First-principles data

crystal  case  theory  d_min(C_ads-Ru_surf) [Å]  d_min(O_ads-Ru_surf) [Å]  largest C-O bond length change upon adsorption [Å]  largest-magnitude change in C-C bond length on adsorption (signed) [Å]  largest C-H bond length change upon adsorption [Å]
benzaldehyde adsorbed on bare Ru(0001)  molecular adsorption, coverage 0.99 nm⁻²  r2SCAN+rVV10  2.13  2.19  0.153  0.065  -0.022